First-principles data

Crystal  System  Functional  Remark  Result
β-Si3N4(0001) with 6.0 NH2 and 6.0 NH per nm²  reaction N-SiH3* + NH2 → N-SiH2* + NH3 (hydrogen abstraction by a radical; following N-H* + SiH3(NiPr2) → N-SiH3* + HNiPr2; the grafted Si is bonded to one NH of the surface), 1.50 nm² cell  HSE06-D3(BJ)//r²SCAN+rVV10 with a ωB97M-V cluster correction  not checked against measurements  reaction energy with reactants and products at infinite separation -0.85 eV; E(adsorbed products before desorption) − E(separated reactants) -1.01 eV; ΔE_des (gaseous product) 0.16 eV
reaction Ru(cymene)(tmm)* + O* → Ru(tmm)* + cyclo[C(CH(CH3)2)CH(O)CHC(CH3)CHCH]* on Ru(0001)  cymene: p-cymene, tmm: trimethylenemethane  RPBE//rev-vdW-DF2  this method puts whole depositions too far uphill  reaction energy for separately adsorbed reactants and products -0.69 eV
CHCHCHC* dissociation to CCHCHC* + H* at the (111) surface of rhodium  -  r²SCAN+rVV10//rev-vdW-DF2  not checked against measurements; the slab's lower magnetic state isn't used  reaction energy for separately adsorbed reactants and products -0.31 eV
Br loss from SiBr2I* to give SiBrI* and Br* on the Si-terminated (210) facet of HfSi (axis convention b < c < a)  -  RPBE//rev-vdW-DF2  not checked against measurements  reaction energy for separately adsorbed reactants and products -0.36 eV
reaction Ta((CH3)3CN)(N(CH3)2)3(NH3)* → Ta((CH3)3CN)(N(CH3)2)3* + NH3* on N-terminated ε-TaN(10-11)  -  optB88-vdW//rev-vdW-DF2  this method puts whole depositions too far uphill  reaction energy for separately adsorbed reactants and products -1.61 eV
surface dissociation step CH3C(CH2)CH2* + * → CH3C(CH)CH2* + H* on N/Ti-terminated TiN(100)  -  r²SCAN+rVV10//rev-vdW-DF2  not checked against measurements  reaction energy for separately adsorbed reactants and products 1.64 eV
Si(100)-(2×1), with one H on each dimer atom  reaction Si-H* + Si2H6 → Si-SiH3* + SiH4, 1.18 nm² cell  rev-vdW-DF2//r²SCAN+rVV10  not checked against measurements  adsorbed-product state energy with respect to the isolated reactants -0.47 eV; reaction energy between isolated reactants and isolated products -0.32 eV; energy of desorption of the volatile product 0.15 eV
splitting of surface-bound OH into adsorbed hydrogen and oxygen atoms on Mo(111)  -  optB88-vdW//rev-vdW-DF2  not checked against measurements  reaction energy for separately adsorbed reactants and products -0.60 eV
surface dissociation step CH3OH* + * → CH3O* + H* on Al/Ni-terminated NiAl(110)  -  r²SCAN+rVV10//rev-vdW-DF2  not checked against measurements  reaction energy for separately adsorbed reactants and products -0.68 eV
the reaction SiH3SiH2SiH2* → SiH3SiH2* + SiH2* on Ni/Si-terminated NiSi(111)  -  optB88-vdW//rev-vdW-DF2  not checked against measurements  reaction energy for separately adsorbed reactants and products -0.67 eV
amorphous Si2N2O (1.7 NH2/nm², 3.4 OH/nm², 3.4 NH/nm²)  reaction O-H* + PCl3 → O-PCl2* + HCl, lateral cell area: 1.18 nm²  r²SCAN+rVV10  not checked against measurements; its edge-sharing tetrahedra may be unusually reactive; one patch of a glass that a learned potential made; the adsorbed by-product has given its proton to another atom; the slab has a lower form  adsorbed-product state energy with respect to the isolated reactants -1.30 eV; energy of desorption of the volatile product 0.93 eV
dissociation of adsorbed SiH3N(CH3)2 into adsorbed N(CH3)2 and SiH3 on the Si-terminated Mo5Si3(110) surface  -  RPBE//rev-vdW-DF2  not checked against measurements  reaction energy for separately adsorbed reactants and products -0.58 eV
the reaction SiF2N(CH3)2* → SiFN(CH3)2* + F* on Si-terminated MnP-type RhSi(011) (axes b < a < c)  -  rev-vdW-DF2  not checked against measurements  reaction energy for separately adsorbed reactants and products -0.09 eV
α-Al2O3 (0001) surface without adsorbates  etch step SF4(g) → F (on 1 Al) + SF3 (near the surface, with no covalent bond to it), where the SF3 is held as a cation (SF4 breaking its S-F bond), periodic slab with a lateral area of 1.37 nm²  rev-vdW-DF2//r²SCAN+rVV10  not checked against measurements  energy of the product state with respect to the non-interacting reactants -1.77 eV
OSG network (SiCOH) of composition Si27C18O45H54 with 1.5 silicon atoms per CH3 group  reaction Si-O + HBr → Si-Br + H-O of one molecule with one Si-O bond, scissile bond of 1.65 Å chosen to give a low-energy transition structure, attacked Si center bearing 3 O and 1 C, departing O 2-fold coordinated by Si with a bond angle of 127°  PBE0-D3(BJ) on r²SCAN+rVV10 geometries  the same calculation in r2SCAN+rVV10 missed its lab check on reaction energies; the glass is a bond-switching model  ΔrE relative to the infinitely separated molecule and glass, negative if exoergic 0.05 eV
the reaction NH* + O* → OH* + N* on Ir(111)  -  RPBE//rev-vdW-DF2  not checked against measurements  reaction energy for separately adsorbed reactants and products 0.43 eV